First-principles data

compound  case  theory  remark  electric quadrupole coupling constant C_Q of the O-17 nucleus [MHz]
reduced-density amorphous InGaZnO₄ (ρ = 4.75 g cm⁻³)  O atom (bonded to 2 In, 1 Ga and 1 Zn; to 1 In, 1 Ga and 1 Zn without the defect; 2.98 Å from the defect) at an O vacancy (charge +2; the missing O was bonded to 1 In and 1 Ga; nearest metals In at 2.4 Å, Ga at 2.5 Å, In at 3.0 Å, Ga at 3.3 Å and Zn at 3.3 Å)  LAK on r2SCAN geometries  such values missed their lab check; a learned potential made the glass; includes a lasting rearrangement of the glass  -2.15
amorphous In-Ga-Zn-O (In:Ga:Zn = 5:1:6)  O atom (bonded to 2 In and 1 Ga; to 3 In and 1 Ga without the defect; 3.43 Å from the defect) at interstitial H (charge -1; as H on metal; nearest metals In at 1.9 Å, Zn at 1.9 Å, Zn at 2.4 Å, In at 2.5 Å and Ga at 3.2 Å)  LAK on r2SCAN geometries  such values missed their lab check; a learned potential made the glass; usually not the lowest form at this charge  -3.51